{"formula": "delafossite YCuO2", "sg": "R-3m", "case": "+0.8% biaxial strain in the (0001) plane", "xc": "PBEsol", "lattice strain perpendicular to the (0001) planes [%]": -0.524}
{"formula": "MgAg₂TiS₄", "sg": "I4̄2m, No. 121", "xc": "LDA", "formation energy [eV per atom]": -0.90}